Simulation summary

Q: What does HSE06 give for BaAs2O6 (P-31m, trigonal) (temperature: 300)?
A: The c-axis lattice thermal conductivity at room temperature from the Boltzmann transport equation with HSE06 is 5.15 W m⁻¹ K⁻¹.

Q: What does HSE06 give for LiCu2TaS4 (P-42m) (temperature: 300)?
A: The c-axis lattice thermal conductivity at room temperature from the Boltzmann transport equation with HSE06 is 1.93 W m⁻¹ K⁻¹.

Q: What does HSE06 give for TlCuThTe3 (Pnma, orthorhombic) (temperature: 300)?
A: The c-axis lattice thermal conductivity at room temperature from the Boltzmann transport equation with HSE06 is 0.51 W m⁻¹ K⁻¹.

Q: What does HSE06 give for Cu3AgP8 (P2_1, monoclinic) (temperature: 300)?
A: The c-axis lattice thermal conductivity at room temperature from the Boltzmann transport equation with HSE06 is 1.45 W m⁻¹ K⁻¹.

Q: What does HSE06 give for NbSbO5 (P-1, triclinic) (temperature: 300, grain: 50)?
A: The c-axis lattice thermal conductivity at room temperature from the Boltzmann transport equation with HSE06 is 12.64 W m⁻¹ K⁻¹.

Task: estimate the HSE06 result for delafossite copper indium oxide (temperature: 300, grain: 50).
Answer: c-axis lattice thermal conductivity at room temperature from the Boltzmann transport equation with HSE06 42.03 W m⁻¹ K⁻¹ and bulk-normalised phonon thermal conductivity κph/κph,bulk at grain size d = 50 nm and T = 300 K (HSE06) 32 %

Task: estimate the HSE06 result for Si5C6 (R-3c, rhombohedral) (temperature: 300).
Answer: c-axis lattice thermal conductivity at room temperature from the Boltzmann transport equation with HSE06 154.10 W m⁻¹ K⁻¹

Task: estimate the HSE06 result for scheelite-type CaZnF4 (temperature: 300).
Answer: c-axis lattice thermal conductivity at room temperature from the Boltzmann transport equation with HSE06 2.08 W m⁻¹ K⁻¹